With r²SCAN+rVV10, we obtain for N2H4 on hydroxyl-covered monoclinic HfO2 (-111) with μ1-OH, bridging OH and H2O densities of 2.3, 2.3 and 2.3 nm⁻², respectively (0.76 intact molecules per nm²) an adsorption-induced deformation energy of the surface of 0.34 eV, an adsorbate strain energy (distortion/interaction analysis) of 0.02 eV, an adsorbate-surface interaction energy E_int at the adsorbed geometry of -1.88 eV, an adsorption energy contribution from nonlocal vdW correlation of -0.24 eV, a change in zero-point vibrational energy on adsorption of 0.11 eV and a highest harmonic wavenumber of the adsorbate of 3507 cm⁻¹. With r²SCAN+rVV10, we obtain for a bilayer of GaSe-type Ga2SSe (Se-Ga-Ga-S from the bottom) on HfS2 in AbC BaaB stacking (stacking sequence read from the bottom up, capital letters denote anions, lattice-matched by strain) (remark: not checked against measurements) a valence-band maximum (VBM) energy referenced to the upper vacuum level, at a fraction 0.21 of the path from Γ to K of -6.323 eV, a fraction of the VBM probability density in layer 1 from the bottom of 9 %, a fraction of the VBM probability density in layer 2 from the bottom of 91 %, an E_CBM(M) − E_vac (top side) of -5.325 eV, a CBM weight on layer 1 from the bottom of 99 % and a CBM weight on layer 2 from the bottom of 1 %. Calculations on the etch step (*C)3CH + Cl(g) → (*C)3C• + HCl(g) (Cl• taking H) on fully hydrogen-covered diamond(111), a single H on each outermost C (cell area 0.88 nm²) with HSE06-D3(BJ)//r²SCAN+rVV10 with a ωB97M-V cluster correction (remark: not checked against measurements; without the halogen atom's spin-orbit coupling) yield a reaction energy at infinite separation of both reactants and products of 0.01 eV. With r²SCAN with half a core hole, we obtain for an O atom (neighbours In at 2.12 Å (which has 5 O), In at 2.18 Å (6 O), In at 2.22 Å (5 O), In at 2.23 Å (6 O); 2.38 Å from the defect) at an O vacancy (charge +2; the missing O was bonded to 3 In and 1 Zn; nearest metals Zn at 1.9 Å, In at 2.1 Å, In at 2.4 Å, In at 2.9 Å and In at 3.3 Å) in amorphous ternary oxide containing indium and zinc in a mole ratio of 2 to 1 (1 eV broadening, energies calibrated against the measured ZnO peak) (remark: not checked against measurements; a learned potential made the glass; includes a lasting rearrangement of the glass) a X-ray absorption cross-section σ at O K-edge peak 1 of 2 of 1.20 Mb and an O K-edge XAS peak cross-section (peak 2 of 2) of 0.98 Mb. Calculations on a defect pair of a Si monovacancy and S incorporated on the C sublattice (V_Si–S_C) in 4H-SiC in P63mc, #186 (4H polytype, charge -1, spin 1/2, on the hexagonal site of C and the quasi-cubic site of Si, about C1 symmetry, nucleus: C with 4 Si at 1.87 to 1.91 Å, 2.91 Å from the atom with the most spin) with HSE06 yield a principal ¹³C hyperfine coupling constant of smallest magnitude of 13.1 MHz, an intermediate-magnitude principal value of the ¹³C hyperfine tensor of 13.2 MHz, a ¹³C hyperfine principal value Azz (largest in magnitude) of 27.8 MHz and a core polarisation term of the ¹³C isotropic HFCC of -4.93 MHz. Calculations on a free-standing (001) film of 6 cation layers cut from antipolar orthorhombic (Pbca) ZrO2 (indexed on a 10.1 × 5.3 × 5.1 Å cell, bare, doped with 2 Y for Zr and 1 O vacancy per 53 Å² cell, dopants in the second cation layer) with LDA on r²SCAN+rVV10 geometries (remark: the same calculation in r2SCAN+rVV10 missed its lab check; the doped film is only metastable with the dopants in the middle; includes a rearrangement of a face with the dopants in the middle) yield a ΔE_seg of Y from the middle of the slab (favorable if < 0) of -0.602 eV per Y. Calculations on the reaction CH3OH* → CH2OH* + H* on Rh(111) precovered with 2.5 Me-amd per nm² (1.57 nm² cell, Me-amd: N,N'-dimethylacetamidinate) with optB88-vdW//rev-vdW-DF2 (remark: the same calculation in rev-vdW-DF2 missed its lab check on clean surfaces' barriers) yield a barrier height from the adsorbed reactant to the transition state of 0.93 eV and an activation barrier for the back reaction starting from separately adsorbed products of 0.84 eV. With HSE06-D3(BJ)//r²SCAN+rVV10, we obtain for the ligand transfer F* + Hhfac → hfac* + HF, which hands hfac to a top Sn atom (originally bonded to 5 O and 1 F) on fluorinated rutile SnO2(110) surface with F coverage of 9.3 nm⁻² (cell area 1.29 nm²) (remark: r2SCAN+rVV10 missed its lab check on barriers; a lower path may exist; its electronic state is in doubt; sensitive to the slab's thickness) an overall activation energy with desorption included, taken as the largest climb from any state to a later one of 1.05 eV. Calculations on the band of the O-H stretch of OH bonded to Si (2 modes per cell) at the reacting site before the step O-H* + Si(nPr)(OMe)3 → O-Si(OMe)3* + C3H8 on amorphous SiO2 surface with 4.1 OH groups per nm² (simulation cell of 1.5 nm²) with rev-vdW-DF2 (remark: not checked against measurements; one small patch, and a learned potential made the glass) yield an IR intensity per cell with the field normal to the surface of 60 km/mol. With harmonic transition-state theory on RPBE//rev-vdW-DF2, we obtain for the reaction MoCp(CO)2(NO)* → Mo(CO)2(NO)* + (Cp)* on Mo(321) precovered with 6.6 CO per nm² (A = 1.67 nm²) (remark: the layer rearranges into a higher form than its reference, and a lower one may exist; only an estimate, as no saddle converged; may be too fast, as any rise to the separated fragments isn't counted) a log10 of the forward rate coefficient in s⁻¹ at 200 °C of -23.6, a log10 of the forward rate coefficient in s⁻¹ at 300 °C of -17.1, a log10 of the forward rate coefficient in s⁻¹ at 400 °C of -12.5 and a log10 of the reactive sticking coefficient at 300 °C, neglecting site blocking by the layer of -25.5. Calculations on a parallel bilayer of CdI2-type ZnBr2 on HfSe2 sliding from AbC AbC to AbC BcA stacking (sites lettered from the bottom, anions in capitals, strained to a common lattice) with r²SCAN+rVV10 (remark: not checked against measurements) yield a unit cell length a of 3.739 Å, a biaxial strain in the HfSe2 layer of -0.26 %, a biaxial strain of the CdI2-type ZnBr2 layer of 0.40 %, a change in the electrostatic potential rise from the vacuum below to the vacuum above of -42.0 mV, an out-of-plane 2D switchable polarisation (magnitude of ΔPz/2) of 0.186 pC/m and an interlayer binding energy, AbC AbC stacking of 14.69 meV/Å^2. Calculations on Hg incorporated on the Ge sublattice (Hg_Ge) in rutile GeO2 (net magnetization 0 μB (q = +2), 1 μB (q = +1)) with HSE06 yield a trap level Et − Ev (+2/+1) of 0.05 eV and a trap depth Ec − Et (+2/+1) of 3.73 eV.